Computed values

[SOGGA11] ZrSc3Ge2C2 [P3m1], Hf-on-Sc substitution (site 1 of 3), 1 in 12: density of electronic states g(E) within roughly 0.4 eV on either side of the Fermi level = 0.272 states/eV per atom